With PBEsol, we obtain for P(i) migration in zinc-blende aluminum arsenide (space group F-43m) (path: the lowest for long-range travel, charge +1) (remark: a rival form or path lies close; not checked against measurements) a migration volume (positive if pressure raises the barrier) of 0.3 Å3, a strain derivative of the migration barrier for biaxial strain in the (001) plane (tensile positive), minimum over orientations of -28 meV/%, a dE_m/dε for in-plane biaxial strain, (001) plane (ε > 0 in tension, max. over orientations) of 12 meV/%, a min. dE_m/dε over orientations (uniaxial stress ∥ [110], tensile ε > 0) of -61 meV/% and a highest change in migration barrier per unit tensile strain over all orientations, uniaxial stress along [110] of 34 meV/%.
Calculations on Ru(i) migration in 4H-silicon carbide (space group P63mc) (path: the lowest for long-range travel within one plane, charge +2) with HSE06 (remark: a rival form or path lies close; not checked against measurements) yield a migration volume (positive if pressure raises the barrier) of 5.8 Å3, a ∂E_m/∂ε_biax in the (001) plane, tensile strain positive of -83 meV/%, a min. dE_m/dε over orientations (uniaxial stress ∥ [100], tensile ε > 0) of -60 meV/% and a highest change in migration barrier per unit tensile strain over all orientations, uniaxial stress along [100] of 9 meV/%.
Calculations on V(Ir)-mediated Si(Ir) diffusion in face-centered cubic iridium (path: the lowest for long-range travel) with r²SCAN (remark: the same calculation in PBEsol missed its lab check) yield a migration volume (positive if pressure raises the barrier) of 3.0 Å3, a strain derivative of the migration barrier for biaxial strain in the (111) plane (tensile positive), minimum over orientations of -164 meV/%, a dE_m/dε for in-plane biaxial strain, (111) plane (ε > 0 in tension, max. over orientations) of -15 meV/%, a min. dE_m/dε over orientations (uniaxial stress ∥ [100], tensile ε > 0) of -108 meV/% and a highest change in migration barrier per unit tensile strain over all orientations, uniaxial stress along [100] of 8 meV/%.
Calculations on Co(i) migration in cubic diamond (carbon) (path: the lowest for long-range travel, charge 0) with r²SCAN (remark: a rival form or path lies close; this method missed its lab check) yield a migration volume (positive if pressure raises the barrier) of -0.6 Å3, a strain derivative of the migration barrier for biaxial strain in the (001) plane (tensile positive), minimum over orientations of 4 meV/%, a dE_m/dε for in-plane biaxial strain, (001) plane (ε > 0 in tension, max. over orientations) of 62 meV/%, a min. dE_m/dε over orientations (uniaxial stress ∥ [110], tensile ε > 0) of -240 meV/% and a highest change in migration barrier per unit tensile strain over all orientations, uniaxial stress along [110] of 245 meV/%.
With RPBE, we obtain for F migration by the interstitial mechanism in hcp Ru (space group P63/mmc) (path: the lowest for long-range travel along one line) (remark: the same calculation in PBEsol missed its lab check) a migration volume (positive if pressure raises the barrier) of 0.0 Å3, a ∂E_m/∂ε_biax in the (001) plane, tensile strain positive of -246 meV/% and a strain derivative of the migration barrier for uniaxial stress along [100] (tensile strain positive) of -92 meV/%.
With PBEsol, we obtain for V(Zr)-mediated Nb(Zr) diffusion in monoclinic zirconia (space group P21/c) (path: the lowest for long-range travel along one line, charge -3) (remark: a rival form or path lies close; not checked against measurements) a migration volume (positive if pressure raises the barrier) of 5.5 Å3, a ∂E_m/∂ε_biax in the (001) plane, tensile strain positive of 21 meV/% and a strain derivative of the migration barrier for uniaxial stress along [100] (tensile strain positive) of -58 meV/%.
Calculations on Zn migration by the interstitial mechanism in diamond-cubic Ge (space group Fd-3m) (path: the lowest for long-range travel, charge +2) with PBEsol (remark: the same calculation in r2SCAN missed its lab check) yield a migration volume (positive if pressure raises the barrier) of 3.9 Å3, a ∂E_m/∂ε_biax in the (001) plane, tensile strain positive of -19 meV/%, a min. dE_m/dε over orientations (uniaxial stress ∥ [110], tensile ε > 0) of -14 meV/% and a highest change in migration barrier per unit tensile strain over all orientations, uniaxial stress along [110] of -4 meV/%.
Calculations on S(i) migration in IGZO (space group P2/m) (with its cations ordered, path: the lowest for long-range travel along one line, charge 0) with HSE06 (remark: a rival form or path lies close; not checked against measurements) yield a migration volume (positive if pressure raises the barrier) of 1.9 Å3, a ∂E_m/∂ε_biax in the (001) plane, tensile strain positive of 64 meV/% and a strain derivative of the migration barrier for uniaxial stress along [100] (tensile strain positive) of 149 meV/%.
Calculations on Ag(i) migration in CuAu-type In0.5Ga0.5As (an ordered alloy, path: the lowest for long-range travel, charge +1) with r²SCAN (remark: a rival form or path lies close; not checked against measurements) yield a migration volume (positive if pressure raises the barrier) of 3.2 Å3, a ∂E_m/∂ε_biax in the (001) plane, tensile strain positive of -12 meV/%, a min. dE_m/dε over orientations (uniaxial stress ∥ [100], tetragonal cell, tensile ε > 0) of -24 meV/% and an upper limit over orientations of the change in hopping barrier per unit tensile strain, uniaxially stressed along [100] of the tetragonal cell of 12 meV/%.
Calculations on Al migration by the vacancy mechanism in wurtzite ZnO (space group P63mc) (path: the lowest for long-range travel within one plane, on Zn's site, paired with a vacancy of Zn, charge -1) with r²SCAN (remark: a rival form or path lies close; not checked against measurements) yield a migration volume (positive if pressure raises the barrier) of -4.8 Å3, a ∂E_m/∂ε_biax in the (001) plane, tensile strain positive of 86 meV/%, a min. dE_m/dε over orientations (uniaxial stress ∥ [100], tensile ε > 0) of -25 meV/% and a highest change in migration barrier per unit tensile strain over all orientations, uniaxial stress along [100] of 82 meV/%.
With HSE06, we obtain for Ar(i) migration in silicon-I (path: the lowest for long-range travel, charge 0) (remark: a rival form or path lies close; the same calculation in r2SCAN missed its lab check) a migration volume (positive if pressure raises the barrier) of -0.1 Å3, a ∂E_m/∂ε_biax in the (001) plane, tensile strain positive of 1 meV/%, a min. dE_m/dε over orientations (uniaxial stress ∥ [110], tensile ε > 0) of -77 meV/% and a highest change in migration barrier per unit tensile strain over all orientations, uniaxial stress along [110] of 78 meV/%.
Calculations on C migration by the interstitial mechanism in Pt (space group Fm-3m) (path: the lowest for long-range travel) with RPBE (remark: the same calculation in PBEsol missed its lab check) yield a migration volume (positive if pressure raises the barrier) of 0.1 Å3, a strain derivative of the migration barrier for biaxial strain in the (111) plane (tensile positive), minimum over orientations of -129 meV/%, a dE_m/dε for in-plane biaxial strain, (111) plane (ε > 0 in tension, max. over orientations) of 41 meV/% and a strain derivative of the migration barrier for uniaxial stress along [100] (tensile strain positive) of 0 meV/%.
Calculations on Ga(i) migration in wurtzite aluminum nitride (space group P63mc) (path: the lowest for long-range travel within one plane, charge +1) with PBEsol (remark: a rival form or path lies close; not checked against measurements) yield a migration volume (positive if pressure raises the barrier) of 1.9 Å3, a ∂E_m/∂ε_biax in the (001) plane, tensile strain positive of 6 meV/%, a min. dE_m/dε over orientations (uniaxial stress ∥ [100], tensile ε > 0) of -9 meV/% and a highest change in migration barrier per unit tensile strain over all orientations, uniaxial stress along [100] of 24 meV/%.
Calculations on V(Al)-mediated Ta(Al) diffusion in fcc aluminum (path: the lowest for long-range travel) with PBEsol (remark: this method missed its lab check) yield a migration volume (positive if pressure raises the barrier) of 0.9 Å3, a strain derivative of the migration barrier for biaxial strain in the (111) plane (tensile positive), minimum over orientations of -22 meV/%, a dE_m/dε for in-plane biaxial strain, (111) plane (ε > 0 in tension, max. over orientations) of 11 meV/%, a min. dE_m/dε over orientations (uniaxial stress ∥ [100], tensile ε > 0) of -88 meV/% and a highest change in migration barrier per unit tensile strain over all orientations, uniaxial stress along [100] of 42 meV/%.
Calculations on V(Rh)-mediated Sn(Rh) diffusion in rhodium (space group Fm-3m) (path: the lowest for long-range travel) with RPBE (remark: the same calculation in PBEsol missed its lab check) yield a migration volume (positive if pressure raises the barrier) of 3.2 Å3, a strain derivative of the migration barrier for biaxial strain in the (111) plane (tensile positive), minimum over orientations of -86 meV/%, a dE_m/dε for in-plane biaxial strain, (111) plane (ε > 0 in tension, max. over orientations) of -56 meV/%, a min. dE_m/dε over orientations (uniaxial stress ∥ [100], tensile ε > 0) of -124 meV/% and a highest change in migration barrier per unit tensile strain over all orientations, uniaxial stress along [100] of 47 meV/%.
Calculations on P(i) migration in zircon (ZrSiO4) (path: the lowest for long-range travel along one line, charge -1) with HSE06 (remark: a rival form or path lies close; not checked against measurements) yield a migration volume (positive if pressure raises the barrier) of -0.3 Å3, a ∂E_m/∂ε_biax in the (001) plane, tensile strain positive of -56 meV/%, a min. dE_m/dε over orientations (uniaxial stress ∥ [100], tensile ε > 0) of -89 meV/% and a highest change in migration barrier per unit tensile strain over all orientations, uniaxial stress along [100] of 35 meV/%.
With HSE06, we obtain for V(Al)-mediated Ga(Al) diffusion in alpha-alumina (space group R-3c) (path: the lowest for long-range travel, charge -3) (remark: a rival form or path lies close; not checked against measurements) a migration volume (positive if pressure raises the barrier) of 5.3 Å3, a ∂E_m/∂ε_biax in the (001) plane, tensile strain positive of -28 meV/%, a min. dE_m/dε over orientations (uniaxial stress ∥ [100], tensile ε > 0) of -41 meV/% and a highest change in migration barrier per unit tensile strain over all orientations, uniaxial stress along [100] of 42 meV/%.
With PBEsol, we obtain for V(Ga)-mediated In(Ga) diffusion in wurtzite gallium nitride (path: the lowest for long-range travel within one plane, charge -3) (remark: a rival form or path lies close; not checked against measurements) a migration volume (positive if pressure raises the barrier) of -2.8 Å3, a ∂E_m/∂ε_biax in the (001) plane, tensile strain positive of 61 meV/%, a min. dE_m/dε over orientations (uniaxial stress ∥ [100], tensile ε > 0) of -36 meV/% and a highest change in migration barrier per unit tensile strain over all orientations, uniaxial stress along [100] of 122 meV/%.